Computed values

Crystal & Space group & Functional & Rate of change of the HSE06 band gap with pressure [meV per GPa] \\
\hline
Ag2Te4IBr & C2 & HSE06, on r2SCAN+rVV10's cells & -291.7 \\